Computed values

With PET-OMat-S (machine-learned potential), we obtain for a (100) slab of TaNi2Al5 (No. 139) (t_film = 5.9 Å) a surface energy of 1.75 J m⁻². With WC, we obtain for a (010) slab of BaRuCoO5 (No. 15) (t_film = 9.3 Å) (remark: doubtful: it includes the strain energy of another functional's geometry) a surface energy of 1.67 J m⁻². Calculations on a Va(Pd)^0 center (site 3 of 3) in PtPd5 (No. 12) (platinum-rich, 36 atoms/cell) with PBEsol yield a formation enthalpy of 1.47 eV. Calculations on a (100) slab of paramontroseite VO2 (t_film = 13.9 Å) with HSE06 yield a work function φ of 6.92 eV. When VO2 (P21/c) is measured, the work function is 4.81 eV. With PET-MAD-S 1.6 (machine-learned potential), we obtain for SrPd2GaSi (No. 129) (remark: without LO-TO splitting) a top zone-centre optical mode of 305 1/cm. Calculations on Ag4Co3IrTe8 (No. 166) with MACE-MPA-0 (machine-learned potential) yield a Hill-averaged shear modulus GH of 18.63 GPa, a VRH Young's modulus of 50.53 GPa, an elastic constant C11 of 82.98 GPa, an elastic constant C12 of 36.91 GPa, an elastic constant C13 of 37.03 GPa and an elastic constant C33 of 159.2 GPa. Calculations on Ruddlesden–Popper Sr3V2O7 (I4/mmm) with r²SCAN+D3(BJ) yield an electronic density of states near the Fermi level (within about 0.4 eV) of 0.323 states/eV per atom. Calculations on an Ir(Ru)^0 center in VRuIr6 (No. 123) (relative to the pure elements, supercell of 32 atoms) with r²SCAN+SOC (remark: doubtful: it includes the strain energy of another functional's geometry) yield a formation enthalpy of 0.13 eV.